DFT results

PET-MAD-S 1.6 (machine-learned potential) predicts that Ti6VW3Si6 in P312 has a heat of formation of -0.68 eV atom⁻¹.
PET-MAD-S 1.6 (machine-learned potential) predicts that an atomically thin sheet of monoclinic PdTiMoS6 in Cm, #8 (1 monolayer) (remark: doubtful: it includes the strain energy of another functional's geometry) has a heat of formation of -0.82 eV atom⁻¹.
r2SCAN+D3(BJ) gives WAsBr in P63mc a heat of formation of -0.10 eV atom⁻¹.
GGA-PBE gives orthorhombic V3Mn in Cmmm, #65 a heat of formation of -0.11 eV atom⁻¹.